We ran DFT-r2SCAN on orthorhombic MgCdZn2S4 (Amm2, no. 38) (+2.4% biaxial strain in the (010) plane) and found that its cell volume per atom is 22.3 Å3/atom.